Calculated properties

We ran HISS on Sn substituting for Ga near the a-Al2O3/a-InGa3Zn2O8 interface (1.1 Å into the amorphous InGa3Zn2O8 from interface 1, at a site bonded to 4 O, Fermi level at the VBM of amorphous InGa3Zn2O8, against grey Sn and α-Ga) (remark: one site in one model; a hybrid's energy for a metal is a doubtful reference; not checked against measurements) and found that its defect formation energy in charge state +1 is -1.92 eV.